DFT results

formula & space group & case & method & minimum of the magnetic-ion character at the VBM and at the CBM (DMFT, 0 if gapless or if the gap is set by a wide band) [%] & DMFT lasting moment m averaged over the Fe sites [μ_B] \\
\hline
Ru3Fe2Si & P-3m1 & double counting: fixed, bands: r2scan, kelvin: 600 & r²SCAN+DMFT at 600 K with a fixed double counting & 0.00 & 2.48 \\